At the transition-state theory on RPBE//r2SCAN+rVV10 level, the etch step (*Si)2(*SiH)SiF + HF(g) → (*Si)2SiF2 + *SiH2 (HF breaking the Si-Si dimer bond; doped with P; P in place of a subsurface Si, two bonds from the site) on H/Si(100)-(2×1) with H-Si-Si-H dimers (in-plane cell area of 1.18 nm²) (remark: r2SCAN+rVV10 missed its lab check on barriers; a state is metallic, and so sensitive to the k-mesh; for very heavy doping, and the dopant's effect is uncertain by about 0.1 eV) shows a log10 of the reaction rate per free site in s⁻¹ from the gas phase at 1 Torr and 25 °C of -20.3, a log10 of the reaction rate per free site in s⁻¹ from the gas phase at 1 Torr and 250 °C of -10.2 and a log10 of the reaction rate per free site in s⁻¹ from the gas phase at 1 Torr and 600 °C of -4.7. At the transition-state theory on HSE06-D3(BJ)//r2SCAN+rVV10 with a CCSD(T) cluster correction level, the reaction O-H* + MoCl5 → O-MoCl4* + HCl (first ligand exchange) on hydroxylated α-cristobalite SiO2(101) with 4.9 single silanols per nm² (surface supercell of 1.63 nm²) (remark: r2SCAN+rVV10 missed its lab check on barriers) shows a log10 of the reaction rate per free site in s⁻¹ from the gas at 1 Torr and 200 °C of 3.8, a log10 of the reaction rate per free site in s⁻¹ from the gas at 1 Torr and 300 °C of 2.9, a log10 of the reaction rate per free site in s⁻¹ from the gas at 1 Torr and 400 °C of 2.4, a log10 k_ads→TS (k in s⁻¹) at 100 °C of 4.9, a log10 k_ads→TS (k in s⁻¹) at 200 °C of 6.4 and a log10 k_ads→TS (k in s⁻¹) at 300 °C of 7.3.